When the transition state of the gas-phase ligand exchange BBr3 + AlI3 → BBr2I + AlBrI2 (singlet path, step 2 of 2) is calculated with ωB97X-D3(BJ), the Al-Br distance (bond that the reaction forms) is 2.30 Å and the Al-Br Mayer bond order (bond that the reaction forms) is 0.98.
When Al on La's site next to Zr on La's site in hexagonal La2O3 (P-3m1) (charge 0, spin 1/2, about Cs symmetry, nucleus: Zr with 5 O at 2.05 to 2.34 Å and 1 Al at 3.12 Å, part of the defect and with the most spin) is calculated with PBEsol on HSE06 geometries (remark: hardly checked against measurements for such a metal; this charge is never the stable one; much of the isotropic part may be the PAW potential's error; the isotropic part is numerically unsure by about 3 MHz; the orbital term is left out, and may be large; the isotropic part lacks core polarization), the isotropic ⁹¹Zr hyperfine coupling a is -137 MHz.